{"formula": "Ga₅PAs₃Sb", "sg": "Imm2", "xc": "optPBE-vdW", "formation energy [eV/atom]": -0.29}
{"formula": "Ta2V3Fe", "sg": "R-3m", "xc": "DFT (PBEsol)", "formation energy [eV/atom]": -0.22}